With r2SCAN+U shifted to the HSE06 gap, we obtain for CeP5O14 (space group P1) an onset of direct absorption at 1 per μm of 7.00 eV, a calculated onset above band gap of 2.24 eV, an onset of direct absorption at 10 per μm of 10.19 eV, a direct absorption at 589 nm of 0.00 per μm and an efficiency of an ideal solar cell 0.5 μm thick by direct absorption of 0.0 %.
With DFT (r2SCAN), we obtain for Ti4RhPt3 (space group Pm) a states at the Fermi level of 0.59 per eV per atom.
Calculations on B1 K2 O3 Tl1 (space group Pmmn, no. 59) with DFT (r2SCAN) yield an electron effective mass of 0.76 m_e.
With DFT (r2SCAN), we obtain for NbFe2B4 (space group Immm) a plasma frequency of 3.13 eV, a rms Fermi velocity of 3.20 ×10⁵ m/s, a resistivity times mean free path of 17.0 ×10⁻¹⁶ Ω m², a lowest plasma frequency of 2.96 eV, a highest plasma frequency of 3.44 eV and a resistivity times mean free path along best axis of 14.1 ×10⁻¹⁶ Ω m².
With DFT (r2SCAN), we obtain for Ba2YPtO6 (space group Fm-3m) a colour CIELAB (L*) of 39, a colour CIELAB (a*) of -2, a colour CIELAB (b*) of -5 and a colour CIELAB (C*) of 6.
Calculations on Ge4 K4 Li2 O13 Ti1 (space group P4nc, no. 104) with DFT (r2SCAN) yield a hole mass (in the ab plane) of 6.8 m_e.
With DFT (r2SCAN), we obtain for La2 P4 Rh3 Ti1 (space group P-4m2, no. 115) a reflectance (450 nm) of 42 %, a reflectance (550 nm) of 51 %, a reflectance (633 nm) of 47 % and a reflectance (650 nm) of 45 %.
Calculations on Au4 Ga2 Sc1 Ti1 (space group P4/mmm, no. 123) with DFT (r2SCAN) yield an electrons per atom (filled shells, Ga 4s) of 1.3, a band centre from the Fermi level (filled shells, Ga 4s) of -7.10 eV, an electrons per atom (filled shells, Ga 4p) of 2.7 and a band centre from the Fermi level (filled shells, Ga 4p) of -3.87 eV.
Calculations on Cl9 Cs3 Eu2 (space group P-3m1, no. 164) with r2SCAN+rVV10 yield an electrons per atom (filled shells, Cs 5p) of 6.0, a band centre from the valence band top (filled shells, Cs 5p) of -6.19 eV, an electrons per atom (filled shells, Eu 5d) of 1.8, an electrons per atom (filled shells, Eu 4f) of 6.3, a band centre from the valence band top (filled shells, Eu 4f) of -1.10 eV and an electrons per atom (filled shells, Cl 3p) of 5.5.
With DFT (r2SCAN), we obtain for Au3 Ga1 Zn4 (space group P4/mmm, no. 123) an electrons per atom (filled shells, Au 5d) of 9.7, a band centre from the Fermi level (filled shells, Au 5d) of -5.23 eV, an electrons per atom (filled shells, Zn 3d) of 10, a band centre from the Fermi level (filled shells, Zn 3d) of -7.96 eV, an electrons per atom (filled shells, Ga 4s) of 1.6 and a band centre from the Fermi level (filled shells, Ga 4s) of -6.48 eV.
Calculations on Bi1 F6 K3 (space group P2_1/c, no. 14) with DFT (r2SCAN) yield a calculated least direct gap of 5.47 eV and a calculated band gap with spin-orbit coupling of 4.60 eV.
Calculations on Tb2RhSi3 (space group P63/mmc) with DFT (r2SCAN) yield a volume of 19 Å³/atom.
Calculations on Ga2Al4O9 (space group P-3c1) with hybrid DFT (HSE06) yield a calculated band gap of 6.6 eV.
Calculations on Ce4CS3 (space group P2/c) with DFT (r2SCAN) yield a field gradient Vzz (C) of -0.09 ×10²¹ V/m² and a field gradient's asymmetry (C) of 0.52.
Calculations on Ca2 Pd1 Ru1 Sn4 (space group Amm2, no. 38) with DFT (r2SCAN) yield an electrons per atom (filled shells, Sn 5p) of 2.9 and a band centre from the Fermi level (filled shells, Sn 5p) of -3.01 eV.
With DFT (r2SCAN), we obtain for Au1 Pd14 Y1 (space group P4/mmm, no. 123) an interband ε2 (0.5 eV) of 96, an interband ε2 (0.75 eV) of 65, an interband ε2 (1 eV) of 46, an interband ε2 (1.25 eV) of 37, an interband ε2 (1.5 eV) of 30 and an interband ε2 (2 eV) of 17.